At the optB88-vdW//rev-vdW-DF2 level, the reaction SiH4* → SiH3* + H* on Mo(110) precovered with 5.3 Cl per nm² (1.12 nm² cell) (remark: not checked against measurements; the layer rearranges into a higher form than its reference, and a lower one may exist; it may split as it lands) shows a reaction energy at infinite separation of the adsorbed species of -0.47 eV.
At the rev-vdW-DF2 level, breakdown of CHCCHCHCCHC already adsorbed on ruthenium (10-11) into CCHCHCCHC* and CH* (remark: not checked against measurements) shows a reaction energy at infinite separation of the adsorbed species of -1.29 eV.